LiNaO (I4/mmm) by MACE-MPA-0+D3(BJ) (machine-learned potential) -> energy of formation -1.5 eV per atom
SnGe (Imm2) by r²SCAN -> volume 29 Å³ per atom
cubic sodium hexafluoroarsenate (Fm3̄m), with the lattice vectors of NaPF₆ by AM05 -> computed smallest direct gap 4.893 eV
ordered Ga₀.₅Al₀.₅P (P4̄m2) by GGA-PBEsol -> volume 20 Å³ per atom